Ce-doped α-Ga$_2$O$_3$ (R-3c) with 6.25% of the Ga sites substituted (2.6×10²¹ cm⁻³) (periodic array of neutral dopants, at the undoped r2SCAN lattice, no spin-orbit coupling) was studied in r2SCAN (remark: not checked against measurements; dopant states pin the Fermi level, so the carrier count is an estimate), where its share of the conduction band edge on Ce equals 2.0 % and its spin splitting of the conduction band edge (minority minus majority) equals 0.015 eV.